Calculated properties

Calculations on MnRhSn (P6₃/mmc, hexagonal) with r²SCAN yield a bandwidth of hyperbolic dispersion of 0.00 eV and an average interband contribution to Im(ε) in the 800–2500 nm range of 13.